Calculated properties

Compound; Space group; Case; Theory; Result
Ti4TaCrC4; P3m1; -; HISS; "electronic density of states near the Fermi level (within about 0.2 eV) 0.286 states/eV per atom; spin polarisation near the Fermi level 18.85 %"
Ga3InP2As2; P3m1; -; GGA-PBEsol; effective mass of electrons 0.06 m_e
GaCa2BaO4F; I4/mcm; -; GGA-PBEsol; V/N 13.4 Å³/atom
Ti5Ge; Cmmm; -; GGA-PBEsol; electronic density of states near the Fermi level (within about 0.2 eV) 1.144 states/eV per atom
TiRuBi2O6; C2/m; -; HSE; calculated energy gap 0.00 eV
C16H22Br6F2Sb2Sn; P-1; -; HSE06+D3(BJ); lowest q = 0 optical phonon frequency ν_opt (minus sign if imaginary) 24.93 cm^-1
Cu5NiCo; Cm; -; GGA-PBEsol; "electronic density of states near the Fermi level (within about 0.2 eV) 0.769 states/eV per atom; spin polarisation near the Fermi level -39.43 %; max. atomic spin moment m_s 1.439 Bohr magnetons"
HfSi2; P6_222; at the lattice parameters of TiSi2; r2SCAN+SOC; electronic density of states near the Fermi level (within about 0.2 eV) 0.294 states/eV per atom